InGa2Sb3 in Imm2 was studied in GGA-PBE, where its volume equals 31.9 A^3/atom.
Within PBE+D3(BJ), orthorhombic SiS2 in Ibam is found to have a theoretical E_g^dir of 2.977 eV.
K4ZnP2 in R-3m (+3% biaxial strain in the (0001) plane) was studied in GGA-PBE, where its theoretical bandgap energy equals 0.94 eV.
Within GW (G0W0 from PBE), orthorhombic ordered Cd0.5Zn0.5F2 in #65 is found to have a theoretical bandgap energy of 6.06 eV.